W3Ir5 in Amm2
functional: PBEsol
D(E) averaged from about 0.2 eV below to about 0.2 eV above EF: 0.560 states/eV per atom
GH: 217.6 GPa
Young's modulus (Voigt–Reuss–Hill average): 546.7 GPa
Poisson's ratio νH in the Hill approximation: 0.256
longitudinal wave velocity of the polycrystalline aggregate: 5.538 km s⁻¹
transverse acoustic velocity vT in polycrystalline form: 3.170 km s⁻¹